Formula; Case; Functional; Remark; Result
In_4 cluster on low-cristobalite SiO2(101) with 4.9 single silanol groups per square nanometre; lowest-energy 2D structure, lying flat; r2SCAN+rVV10; the flat form isn't level; "shortest In-In internuclear distance in the cluster 2.93 Å; d_min(O_surf) 2.83 Å; Bader net charge on the supported cluster (positive = electron-deficient) 0.25 e; Hirshfeld net spin population N↑ − N↓ of the cluster 0.0 Bohr magnetons; cluster/support interaction energy with the isolated cluster kept at its adsorbed geometry (positive for attraction) 0.93 eV"
In6/Al(111); most favorable stacked or standing-up configuration; r2SCAN+rVV10; -; "shortest In-In internuclear distance in the cluster 3.05 Å; d_min(Al_surf) 2.80 Å; Hirshfeld net spin population N↑ − N↓ of the cluster 0.0 Bohr magnetons; cluster/support interaction energy with the isolated cluster kept at its adsorbed geometry (positive for attraction) 6.99 eV"
In_6 supported on single-layer h-BN; most favorable stacked or standing-up configuration; r2SCAN+rVV10; -; "shortest In-In internuclear distance in the cluster 2.87 Å; d_min(N_surf) 3.56 Å; Bader net charge on the supported cluster (positive = electron-deficient) 0.10 e; Hirshfeld net spin population N↑ − N↓ of the cluster 2.0 Bohr magnetons; cluster/support interaction energy with the isolated cluster kept at its adsorbed geometry (positive for attraction) 0.67 eV"
a 2-atom In cluster on hydroxylated α-Al2O3(0001), with 15.3 bridging OH per nm²; lowest flat-lying form; r2SCAN+rVV10; -; "shortest In-In internuclear distance in the cluster 3.02 Å; d_min(O_surf) 2.48 Å; Bader net charge on the supported cluster (positive = electron-deficient) 0.11 e; Hirshfeld net spin population N↑ − N↓ of the cluster 1.6 Bohr magnetons; cluster/support interaction energy with the isolated cluster kept at its adsorbed geometry (positive for attraction) 1.21 eV"
a 2-atom In cluster on TiN(111), with a full layer of O in the places of the next N; lowest flat-lying form; r2SCAN+rVV10; an idealized termination; "shortest In-In internuclear distance in the cluster 3.83 Å; d_min(O_surf) 2.35 Å; Bader net charge on the supported cluster (positive = electron-deficient) 1.61 e; Hirshfeld net spin population N↑ − N↓ of the cluster 0.0 Bohr magnetons; cluster/support interaction energy with the isolated cluster kept at its adsorbed geometry (positive for attraction) 4.29 eV"
In4/Ru(0001); lowest-energy 2D structure, lying flat; r2SCAN+rVV10; the program warned about an electronic state; "shortest In-In internuclear distance in the cluster 3.02 Å; d_min(Ru_surf) 2.72 Å; Bader net charge on the supported cluster (positive = electron-deficient) 1.02 e; Hirshfeld net spin population N↑ − N↓ of the cluster 0.0 Bohr magnetons; cluster/support interaction energy with the isolated cluster kept at its adsorbed geometry (positive for attraction) 9.57 eV"
m-HfO2(-111)-supported In_5 cluster (bare support); lowest-energy 2D structure, lying flat; r2SCAN+rVV10; the flat form isn't level; "shortest In-In internuclear distance in the cluster 2.99 Å; d_min(O_surf) 2.28 Å; Bader net charge on the supported cluster (positive = electron-deficient) 0.75 e; Hirshfeld net spin population N↑ − N↓ of the cluster 0.7 Bohr magnetons; cluster/support interaction energy with the isolated cluster kept at its adsorbed geometry (positive for attraction) 3.86 eV"